Computed values

| formula | system | method | remark | infrared intensity per cell for polarization perpendicular to the surface [km/mol] |
|---|---|---|---|---|
| β-Si3N4(0001) with surface densities of 6.0 nm⁻² for NH2 and 6.0 nm⁻² for NH | band of the bend of NH bonded to two Si (the highest in wavenumber of 4 such; one mode per cell) at the reacting site after the step N-H* + SiCl4 → N-SiCl3* + HCl, computational cell 1.5 nm² in area | DFT (PBEsol) | not checked against measurements; the product may have lower forms | 120 |
| hydroxylated (101) face of α-cristobalite SiO2 with 4.9 OH nm⁻² present as single silanols | band of the rock of CH3 bonded to Al (mixed with the motion of the slab's own bonds; 3 modes per cell) at the reacting site after the step O-SiMe3* + AlMe3 → O-AlMe2* + SiMe4 (earlier: SiMe3(NMe2) binds at O-H and loses NMe2 as HNMe2), computational cell 1.6 nm² in area | r2SCAN+rVV10 | not checked against measurements; the product may have lower forms; less sure, as it couples to atoms that were held | 14 |
| otherwise H-covered Si(110) | band of the symmetric B-H stretch of BH2 bonded to two Ge (one mode per cell) at the reacting site after the step B2H6(g) → BH3* + BH3(g) (at two bonded surface atoms (bare Ge and bare Ge)), 1.3 nm² cell | r2SCAN+rVV10 | not checked against measurements; the product may have lower forms | 19 |